Computed values

r2SCAN run on Ga1 V8 (space group Fmmm) finished: ⟨V_Bader⟩(V) = 13.2 Å³, ⟨V_Bader⟩(Ga) = 17.1 Å³
r2SCAN run on Fe1 Si1 Y1 (space group Pnma) finished: enthalpy of formation = -0.52 eV atom⁻¹
r2SCAN run on CaPt3P (space group P4mm) finished: DOS at E_F = 0.50 per eV per atom
r2SCAN run on CrPd3Au4 (space group Immm) finished: enthalpy of formation = -0.14 eV atom⁻¹